DFT results

Hf3Ir (I-42m, no. 121), compare: mixture by RPBE against the same mixture relaxed again → energy in RPBE above the mixture of its competing phases 22 meV per atom
Zr3GeO8 (I-42m, no. 121), compare: mixture by RPBE against the same mixture relaxed again → energy in RPBE above the mixture of its competing phases 5 meV per atom